Computed values

## CaTa2O6 (P4/mmm)
PBEsol results
E_form: -3.03 eV/atom

## CdPbSeTe (P3m1)
rVV10 results
E_form: -0.28 eV/atom

## In2SSeTe (P2_1/m)
vdW-DF2 results
E_form: -0.42 eV/atom

## EuGe2-type CaSi2
PET-OMAD-S (machine-learned potential) results
E_form: -0.41 eV/atom
experiment: CaSi2 (C12, R-3m): formation enthalpy = -151 kJ/mol (298 K)

## HfNbTa2C4 (P2/m)
optB86b-vdW results
E_form: -0.78 eV/atom

## TiNiP (P-6m2)
HSE06 results
remark: doubtful: it includes the strain energy of another functional's geometry
E_form: -1.02 eV/atom

## La3YAg4Te8 (P1)
PBEsol results
E_form: -0.93 eV/atom

## ordered HgSe0.125Te0.875 (P3m1)
PBEsol results
E_form: -0.14 eV/atom

## Hf2TaNbC4 (I4/mmm)
PET-OMat-S (machine-learned potential) results
E_form: -0.82 eV/atom

## Pb3SO4I2 (Amm2)
HSE06 results
E_form: -0.86 eV/atom

## ScHf3Nb2 (P-62m)
MACE-MPA-0 (machine-learned potential) results
E_form: 0.11 eV/atom

## Li2GaAlO4 (I-4)
r²SCAN+D3(BJ) results
E_form: -2.65 eV/atom